Simulation summary

r²SCAN+rVV10//rev-vdW-DF2 run on dissociation of BH₂N(C(CH₃)(NCH₃))(CH₃)* into Me-amd* and BH₂* on Ru(101̄5), Me-amd: N,N'-dimethylacetamidinate (remark: the same calculation in rev-vdW-DF2 missed its lab check) finished: forward activation barrier from the adsorbed reactant = 0.80 eV, apparent activation barrier, referenced to the gas-phase reactant = -3.31 eV
r²SCAN+rVV10//rev-vdW-DF2 run on dissociation of adsorbed CH₃CH₂C into adsorbed CH₃CHC and H on Ir(111) (remark: the same calculation in rev-vdW-DF2 missed its lab check) finished: forward activation barrier from the adsorbed reactant = 0.72 eV
RPBE//rev-vdW-DF2 run on C6* (chain) → 2 CCC* on Mo(321), chain-C6: a chain of bare carbon atoms finished: forward activation barrier from the adsorbed reactant = 0.93 eV
RPBE//rev-vdW-DF2 run on hydrogen transfer from adsorbed (CH₃)₃CN to the N-terminated ε-TaN(101̄1) surface to form adsorbed CH₃C(CH₂)(CH₃)N finished: forward activation barrier from the adsorbed reactant = 1.22 eV
optB88-vdW//rev-vdW-DF2 run on CH₃CH₂CH₂CH(a) → CH₃CH₂CH₂C(a) + H(a) on the Si-terminated (110) face of Mo₃Si (remark: the same calculation in rev-vdW-DF2 missed its lab check) finished: forward activation barrier from the adsorbed reactant = 0.42 eV
r²SCAN+rVV10//rev-vdW-DF2 run on decomposition of CHCHCHCHCH* into CHCHCHCCH* and H* over Ni/Si-terminated NiSi(010) (lattice constants ordered b < a < c) (remark: the same calculation in rev-vdW-DF2 missed its lab check; the surface itself rearranges) finished: forward activation barrier from the adsorbed reactant = 1.26 eV
r²SCAN+rVV10//rev-vdW-DF2 run on dissociation of adsorbed CFCOH into adsorbed CFCO and H on Rh(211) (remark: the same calculation in rev-vdW-DF2 missed its lab check; the slab's lower magnetic state isn't used) finished: forward activation barrier from the adsorbed reactant = 0.94 eV, apparent activation barrier, referenced to the gas-phase reactant = -4.30 eV
optB88-vdW//rev-vdW-DF2 run on reaction Ti(CH3CH(CH3)O)3(CH3C(CH3)O)* → Ti(CH3CH(CH3)O)3* + CH3C(CH3)O* on N/Ti-terminated TiN(100) (remark: the same calculation in rev-vdW-DF2 missed its lab check) finished: forward activation barrier from the adsorbed reactant = 1.63 eV
optB88-vdW//rev-vdW-DF2 run on the reaction MoO2Cl2* → MoO2Cl* + Cl* on Mo/Si-terminated tetragonal MoSi2(110) (remark: the same calculation in rev-vdW-DF2 missed its lab check; it probably has a faster way to split) finished: forward activation barrier from the adsorbed reactant = 0.31 eV, apparent activation barrier, referenced to the gas-phase reactant = -3.43 eV
RPBE//rev-vdW-DF2 run on the reaction Al(CH2CHCH2)I* → AlI* + CH2CHCH2* on Al/Ni-terminated NiAl(110) (remark: the saddle has no imaginary mode on a rigid slab) finished: forward activation barrier from the adsorbed reactant = 0.61 eV
r²SCAN+rVV10//rev-vdW-DF2 run on the reaction CHOH* → HCO* + H* on Ni-terminated δ-Ni2Si(100) (axes b < a < c) (remark: the same calculation in rev-vdW-DF2 missed its lab check) finished: forward activation barrier from the adsorbed reactant = 0.63 eV
r²SCAN+rVV10//rev-vdW-DF2 run on reaction Cu(dmap)2* → Cu(dmap)* + dmap* on Al-terminated θ-CuAl2(001), dmap: 1-dimethylamino-2-propoxide (remark: the same calculation in rev-vdW-DF2 missed its lab check; the saddle has no imaginary mode on a rigid slab; the top lies below the separated reactants or products) finished: forward activation barrier from the adsorbed reactant = -0.03 eV, apparent activation barrier, referenced to the gas-phase reactant = -4.64 eV